DFT results

Crystal & Space group & Case & Method & Remark & Ca-43 hyperfine principal value with the smallest modulus [MHz] & ⁴³Ca principal hyperfine constant A_2 (middle in magnitude) [MHz] & ⁴³Ca principal hyperfine constant A_3 (largest in magnitude) [MHz] \\
\hline
wurtzite AlN & P63mc & Ca on Al's site next to Sc on Al's site, charge 0, spin 1/2, about C1 symmetry, nucleus: Ca with 4 N at 2.18 to 2.23 Å, part of the defect, 2.23 Å from the atom with the most spin & DFT-HSE06 & the isotropic part lacks core polarization & -5.82 & -5.92 & -30.2 \\
cubic Y2O3 & Ia-3 & Ca on Y's site next to N on O's site, charge -1, spin 1/2, on the Y site with 6 O at a mean 2.28 Å, about C1 symmetry, nucleus: Ca with 5 O at 2.29 to 2.41 Å and 1 N at 2.51 Å, part of the defect, 2.51 Å from the atom with the most spin & DFT-HSE06 & the isotropic part lacks core polarization & -8.40 & -8.45 & -18.2 \\
wurtzite GaN & P63mc & Ca on Ga's site next to interstitial H, charge +1, spin 1/2, about C1 symmetry, nucleus: Ca with 4 N at 2.20 to 2.28 Å, part of the defect, 2.28 Å from the atom with the most spin & DFT-HSE06 & the isotropic part lacks core polarization & -14.2 & -14.3 & -30.7 \\
α-Al2O3 & - & calcium-hafnium pair (Ca_{Al}–Hf_{Al}), charge -1, spin 1/2, about C3 symmetry, nucleus: Ca with 6 O at 2.09 to 2.29 Å, part of the defect, 2.83 Å from the atom with the most spin & DFT-HSE06 & the isotropic part lacks core polarization & -3.38 & -3.38 & -5.49 \\